crystal	symmetry	case	theory	remark	result
O vacancy near the interface of SiO2 on Si0.25Ge0.75(001) at its own lattice constant	-	5.4 Å into the amorphous SiO2 from interface 1, total charge 0, reaction: Si-Si + H2 → Si-H + H-Si	RPBE + transition-state theory with a kT/h prefactor	one path at one site in one model; may include a change elsewhere in the stack; not checked against measurements	common logarithm of the forward rate coefficient in s⁻¹, with zero-point correction, at 125 °C -14.0; common logarithm of the forward rate coefficient in s⁻¹, with zero-point correction, at 400 °C -2.8; common logarithm of the zero-point-corrected back-reaction rate in s⁻¹ at 125 °C -23.6; common logarithm of the zero-point-corrected back-reaction rate in s⁻¹ at 400 °C -8.5
monoclinic HfO2	P21/c	Al on Hf's site next to Lu on Hf's site, charge -1, spin 1/2, about C1 symmetry	r²SCAN on HSE06 geometries	this charge is never the stable one	total spin-up minus spin-down population of the Al atoms -0.01 electrons; total spin-up minus spin-down population of the Hf atoms -0.02 electrons; total spin-up minus spin-down population of the Lu atoms 0.01 electrons; total spin-up minus spin-down population of the O atoms 1.01 electrons
GaAlAs2 (P-4m2) with Zn on 6.25% of the Al sites (6.8×10²⁰ cm⁻³)	-	ordered alloy, periodic array of neutral dopants, at the undoped r2SCAN lattice, no spin-orbit coupling	HSE06 on r²SCAN geometries	not checked against measurements	doping-induced valence band edge shift (aligned at the host cores) 0.122 eV; fraction of spectral weight preserved at the valence band edge 96 %; Zn contribution to the valence band maximum 1.9 %; shift of the conduction band minimum on doping, referenced to the host atomic cores 0.041 eV; remaining spectral weight at the bottom of the conduction band 98 %; Zn character of the CBM 0.2 %
reconstructed amorphous SiO2 with free OH after addition of HCl at 0.7 per nm²	-	recoil ejection of Cl from the surface, Cl coordinated to 1 Si of the surface, topmost atom 0.33 Å higher, Cl kicked straight out along the normal, lateral cell area 1.45 nm², 0 K	r²SCAN molecular dynamics	not checked against measurements; a learned potential made the glass	critical recoil energy 6.58 eV; ratio of threshold recoil energy to frozen-atom removal energy 1.31
amorphous In-Ga oxide (In:Ga = 2:1)	-	In atom (bonded to 6 O at 2.06 to 2.23 Å), defect-free, quenched sample 3	LAK on r²SCAN geometries	such values missed their lab check, which had only other elements; a learned potential made the glass	QCC C_Q for In-115 -167 MHz
α-Al2O3	R-3c, No. 167	Ru_i center, charge +3, spin 1/2, about C1 symmetry, nucleus: Al with 6 O at 1.85 to 1.99 Å, 3.37 Å from the atom with the most spin, the higher in isotropic coupling's size of 2 such	PBEsol on HSE06 geometries	the sign means little, as η is near 1	²⁷Al quadrupolar coupling constant 1.27 MHz
Ni on the Al site at the (112)[1-10] symmetric tilt grain boundary in θ-CuAl2	-	1 solute atom per 0.83 nm²	GGA-PBEsol	not checked against measurements; the fracture surfaces are metastable	Rice-Wang ΔW_sep per solute, no solute migration to a better surface site after cleavage (< 0 embrittling) 0.38 eV
the aqueous cleavage of the Si-O bond of Si-OH at a bridgehead of the cage Si(OSiH2O)3SiH (a cluster model of SiO2) by OH⁻	-	3 further explicit waters, etchant at 1 mol/L, associative path	LC-ωPBE-D3(BJ)/SMD//B3LYP-D4	this method missed its lab check	ΔG(separated reactants → reactant complex) at 25 °C -11.6 kJ/mol; free energy of TS1 (Si–O formation with H transfer) relative to the isolated reactants at 25 °C 53.2 kJ/mol; G(adduct intermediate) − G(separated reactants) at 25 °C 7.5 kJ/mol; free energy of the second transition state (Si–O bond breaking) relative to the isolated reactants at 25 °C 58.1 kJ/mol; free energy of the product complex with respect to the isolated reactants at 25 °C -12.3 kJ/mol
R3m-structured InGaZnO4 with 4.9×10²⁰ Si atoms per cubic centimeter in place of 4% of its Ga atoms	-	crystalline, Ga and Zn in distinct layers, ordered neutral dopants, lattice constants fixed at pristine r2SCAN values, SOC neglected	TASK on r²SCAN geometries	not checked against measurements	Fermi level position above the CBM (pristine host, same electron density, compensating jellium) 0.718 eV
monoclinic HfO2, space group P21/c, doped with barium (6.25% of cation sites) and containing 3.12% compensating oxygen vacancies	-	in-plane lattice fixed to the polar phase's (111) plane at -2% biaxial strain, most stable orientation of this phase, one Hf30Ba2O62 special quasirandom structure	HSE06 on r²SCAN+rVV10 geometries	not checked against measurements; the monoclinic phase is strongly distorted	calculated energy band gap (counting any defect levels) 5.5 eV
amorphous indium zinc oxide with an atomic In:Zn ratio of 1:3	-	O atom (bonded to 1 In and 3 Zn; 3.53 Å from the defect) at interstitial H (charge -1; as H on metal; nearest metals Zn at 1.6 Å, In at 1.9 Å, Zn at 2.7 Å, Zn at 3.0 Å and Zn at 3.1 Å)	LAK on r²SCAN geometries	such values missed their lab check; a learned potential made the glass; usually not the lowest form at this charge	¹⁷O C_Q -1.87 MHz
polar orthorhombic (space group No. 29) ZrO2 co-substituted with Y (12.5% of cation sites) and Si (6.25% of cation sites) plus compensating O-site vacancies (3.12% of O sites)	-	σ = 0, single SQS configuration, Zr26Y4Si2O62	r²SCAN+rVV10	-	calculated density 5.727 g/cc; effective infrared-active mode frequency 260 cm^-1